Simulation summary

With HSE06 (relaxed in HSE06) + transition-state theory with r2SCAN prefactors, we obtain for V_O in a-Ga-Zn-O (Ga:Zn = 5:1) (174-atom supercell, sample 1) (remark: a learned potential made the glass; not checked against measurements; corrected for the glass's own relaxation; a lower path may be missing) an Arrhenius E_a of defect diffusivity D, charge +2, 100–400 °C of 1.92 eV and an Arrhenius pre-exponential of the diffusivity as log10(D_0 in cm²/s), q = +2, T = 100–400 °C of -1.6.
Calculations on Si (Fd-3m) with Al on 1.85% of the Si sites (9.2×10²⁰ cm⁻³) (periodic array of neutral dopants, at the undoped r2SCAN lattice, no spin-orbit coupling) with HSE06 on r2SCAN geometries (remark: not checked against measurements) yield a ΔE on doping of the lowest split VBM level of -0.582 eV, a VBM spectral weight (lowest split component) of 11 %, a valence band edge shift due to doping (second split component from the bottom) of 0.208 eV and a spectral weight carried by the second-lowest component of the split valence band maximum of 88 %.
With B2GP-PLYP-D3(BJ)//ωB97X-D3(BJ), we obtain for gaseous GeMeBr2 (name: dibromo(methyl)germanium) (remark: not checked against measurements) a VIE of 8.43 eV, an adiabatic ionization energy of 7.43 eV, an E(neutral) − E(anion) with both at the neutral equilibrium geometry of 2.08 eV, an adiabatic electron affinity (AEA) of 2.94 eV and a vertical detachment energy (VDE) of the anion of 3.51 eV.
With PBEsol ΔSCF on r2SCAN+rVV10 geometries, we obtain for a Hf atom (bonded to 4 Cl, and to O of the surface) of intact adsorbed HfCl4 on MgO(100) (clean surface) (coverage = 0.71/nm2) (remark: its lab check passed, but had no case like this; its calibration, in a metal, may not carry over; a bond of the surface opens; less sure, as electrons probably drifted into a level that the hole pulls down; less sure for a transition metal in a compound) a Hf 4f7/2 core-electron binding energy (CEBE) from the adsorbate-free substrate's vacuum level on a scale anchored to one measured line of 21.41 eV.
Calculations on Ga-site As in beta-Ga2O3 (C2/m) (defect charge 0, Ga site with CN = 6, host d(Ga–O) = 1.94–2.07 Å) with r2SCAN (remark: such values missed their lab check) yield a ΔE_B(O 1s) relative to the perfect crystal (initial state, mean of 2 atoms 1.9 Å from the defect centre) of 0.65 eV, an O 1s E_B(defective) − E_B(pristine) in the initial-state picture for an atom 2.0 Å from the defect centre of 0.21 eV, an O 1s E_B(defective) − E_B(pristine) in the initial-state picture for an atom 2.2 Å from the defect centre of -0.23 eV, a ΔE_B(O 1s) relative to the perfect crystal (initial state, mean of 2 atoms 2.4 Å from the defect centre) of -0.41 eV and an O 1s E_B(defective) − E_B(pristine) in the initial-state picture for an atom 3.3 Å from the defect centre of 0.14 eV.
Calculations on an ordered monolayer of the phosphonic acid C12H27O3P (R-PO(OH)2 → RPO3H* + H*, R = dodecyl, H* on a surface anion) on bare rutile TiO2(110) (coverage 3.49 molecules nm⁻², 2 per surface cell) with optB88-vdW on rev-vdW-DF2 geometries (remark: not checked against measurements; sensitive to the slab's thickness; protons moved, so the layer isn't quite the equation's product) yield a per-molecule reaction energy ΔE_r (from the uncoated surface and gaseous reactant, ΔE_r < 0 favorable) of -3.85 eV.
With PBE0-D3(BJ)//ωB97X-D3(BJ), we obtain for the EI fragmentation CH2NH2 + e⁻ → [CH2]⁺ + NH2 + 2e⁻ (gas phase) (parent molecule: aminomethyl radical) (remark: not checked against measurements) a thermochemical threshold at 0 K of 14.85 eV.
With r2SCAN + T-matrix and Boltzmann transport, we obtain for Hf-site P in monoclinic HfO2 (off-centre P configuration, q = +1, n_def = 1 × 10^20 cm^-3, phonon–electron scattering omitted, directional avg.) (remark: this method missed its lab check on dopants that give free carriers; the defect's scattering is probably a little low; the host's anharmonic force constants fit less well than usual) a lattice contribution to the thermal conductivity at 200 K of 11.9 W/(m K), a lattice contribution to the thermal conductivity at 400 K of 7.07 W/(m K) and a lattice contribution to the thermal conductivity at 600 K of 5.21 W/(m K).